[r2SCAN with HSE06 band edges] a-HfO2–CdOs interface (remark: a learned potential made the glass; doubtful): Schottky barrier Φp = 4.037 eV